Computed values

## otherwise H-terminated Si(001)-(2×1), reaction SiH2Cl2(g) → SiH2Cl* + Cl* (dissociative adsorption; SiH2Cl goes to the P atom and Cl to the Si atom) at the two atoms of one dimer (bare Si and bare P), surface supercell of 2.36 nm²
r²SCAN+rVV10 results
bond distance of the new Si-P bond in the product state: 2.25 Å
bond distance of the new Cl-Si bond in the product state: 2.08 Å